DFT results

With G₀W₀@r²SCAN, we obtain for InMg$_{2}$SbO$_{6}$ (R3, rhombohedral) a calculated E$_{g}$,dir − E$_{g}$ (G0W0, no excitonic effects) of 0.11 eV.
Calculations on wolframite NbInO$_{4}$ with G₀W₀@r²SCAN yield a calculated E$_{g}$,dir − E$_{g}$ (G0W0, no excitonic effects) of 0.12 eV.
With G₀W₀@r²SCAN, we obtain for Zn2AlO2N (Cmc21) a calculated E$_{g}$,dir − E$_{g}$ (G0W0, no excitonic effects) of 0.00 eV.
Calculations on FeSi$_{2}$ (Cmce, orthorhombic) with G₀W₀@r²SCAN yield a calculated E$_{g}$,dir − E$_{g}$ (G0W0, no excitonic effects) of 0.01 eV.
Calculations on cubic In$_{2}$Ge$_{2}$O$_{7}$ with G₀W₀@r²SCAN yield a calculated E$_{g}$,dir − E$_{g}$ (G0W0, no excitonic effects) of 0.10 eV.
Calculations on GaTlSe$_{2}$ (I4/mcm, tetragonal) with G₀W₀@r²SCAN yield a calculated E$_{g}$,dir − E$_{g}$ (G0W0, no excitonic effects) of 0.00 eV.
With G₀W₀@r²SCAN, we obtain for α-NaFeO2-type HfSrN$_{2}$ a calculated E$_{g}$,dir − E$_{g}$ (G0W0, no excitonic effects) of 0.65 eV.
Calculations on Y3AlSe6 (Cmc21) with G₀W₀@r²SCAN yield a calculated E$_{g}$,dir − E$_{g}$ (G0W0, no excitonic effects) of 0.00 eV.
Calculations on Tl$_{2}$Te$_{3}$O$_{7}$ (P$\bar{1}$, triclinic) with G₀W₀@r²SCAN yield a calculated E$_{g}$,dir − E$_{g}$ (G0W0, no excitonic effects) of 0.05 eV.
With G₀W₀@r²SCAN, we obtain for ZrHf$_{3}$O$_{8}$ (P$\bar{1}$, triclinic) a calculated E$_{g}$,dir − E$_{g}$ (G0W0, no excitonic effects) of 0.07 eV.
With G₀W₀@r²SCAN, we obtain for ZnMg$_{3}$O$_{4}$ (Cm, monoclinic) a calculated E$_{g}$,dir − E$_{g}$ (G0W0, no excitonic effects) of 0.00 eV.
Calculations on Cs4KLiGa2F12 (R-3m) with G₀W₀@r²SCAN yield a calculated E$_{g}$,dir − E$_{g}$ (G0W0, no excitonic effects) of 0.00 eV.
Calculations on ZrGe2O6 (P42/mnm) with G₀W₀@r²SCAN yield a calculated E$_{g}$,dir − E$_{g}$ (G0W0, no excitonic effects) of 0.00 eV.
Calculations on cotunnite HfO2 (Pnma) with G₀W₀@r²SCAN yield a calculated E$_{g}$,dir − E$_{g}$ (G0W0, no excitonic effects) of 0.00 eV.
With G₀W₀@r²SCAN, we obtain for MgBaO$_{2}$ (P3$_{1}$21, trigonal) a calculated E$_{g}$,dir − E$_{g}$ (G0W0, no excitonic effects) of 0.11 eV.
Calculations on Al$_{3}$InAs$_{4}$ (P$\bar{4}$3m, cubic) with G₀W₀@r²SCAN yield a calculated E$_{g}$,dir − E$_{g}$ (G0W0, no excitonic effects) of 0.00 eV.